Calculated properties

At the r2SCAN level, rhombohedral Mn₃GaVSe₈ (R3m, No. 160) shows a mean atomic volume of 22.3 A^3/atom.
At the r2SCAN's bands fitted to HSE06's (with spin-orbit coupling) level, rhombohedral Bi₃InS₆ (R3m, No. 160) shows an E_g of the adopted band structure in HSE06 with spin-orbit interaction of 0.80 eV.